Simulation summary

## tetragonal ZrInTe (100) in I4/mmm, no. 139, 4.0 Å film
DFT (PBEsol) results
work function: 4.21 eV

## monoclinic Nb$_{3}$W$_{4}$Mo$_{4}$ (100) in C2/m, no. 12, 14.3 Å film
DFT (PBEsol) results
work function: 4.37 eV